Calculated properties

amorphous InGaZnO4 of low density (5.53 g/cm³), Ga atom (bonded to 5 O; 3.61 Å from the defect) at interstitial H (charge -1; as a hydroxyl; nearest metals Zn at 2.4 Å, Zn at 2.5 Å, Zn at 2.6 Å, In at 3.3 Å and Ga at 3.4 Å)
functional: r2SCAN
remark: not checked against measurements; a learned potential made the glass; it may ionize in a larger cell; metals trap two of the electrons, and in HSE06 such forms are almost never as stable as charge +1; includes a lasting rearrangement of the glass; without the cell's charged background, about 0.2 eV higher per unit of positive charge; with the core hole its sign may differ
initial-state Ga 1s binding-energy shift (relative to its element's mean in the defect-free film): -0.22 eV
initial-state Ga 1s binding-energy shift (relative to the same atom without the defect): -0.67 eV